r²SCAN+rVV10 gives H/GaN(10-10) with 2.0 H atoms nm⁻² adsorbed on the originally clean surface (cell area 0.99 nm²) (remark: from a provisional projection) a H-N ICOHP (avg.), added H attached to 1 N of -8.67 eV and a mean ICOBI per H–N bond, added H with 1 N neighbors of 0.87. r2SCAN meta-GGA gives an O vacancy holding one H in amorphous In-Sn-Zn oxide (In:Sn:Zn = 4:1:1) (remark: a learned potential made the glass; not checked against measurements; in r2SCAN it would probably ionise first at some sites) a SD over sites of the lowest one-hop barrier, H moving among the metal atoms, q = +1 of 0.66 eV and a standard deviation among sites of the lowest single-hop barrier for hydrogen hopping from a metal to a hydroxyl, charge state +1 of 0.38 eV.